Compound  System  Theory  Remark  Average F nearest-neighbor distance [Å]  d_min(F–NN) [Å]  Maximum nearest-neighbour distance of F [Å]  F off-center displacement [Å]  Magnetic moment per impurity atom [μB]  Average first-shell distance around the replaced atom in the undoped lattice [Å]
2H-MoTe₂:F (P63/mmc, [F] = 2.6×10²⁰ cm⁻³, 1% of Te sites)  bulk layered crystal, periodic array of neutral dopants, at the undoped r2SCAN+rVV10 lattice, site symmetry m  r²SCAN+rVV10  not checked against measurements; another form is close in energy, and other methods may prefer it  2.388  2.176  2.812  0.69  1  2.722